With r2SCAN, we obtain for a Zn atom (bonded to 5 O; 3.88 Å from the defect) at an O vacancy (charge +2; the missing O was bonded to 2 In, 1 Ga and 1 Zn; nearest metals Ga at 2.2 Å, In at 2.3 Å, In at 2.6 Å, Zn at 3.7 Å and Zn at 3.7 Å) in amorphous InGaZnO4 of low density (5.53 g/cm³) (remark: such values missed their lab check; a learned potential made the glass; includes a lasting rearrangement of the glass) a zinc-67 quadrupolar coupling C_Q of -21.1 MHz and a η$_{Q}$ of 0.64.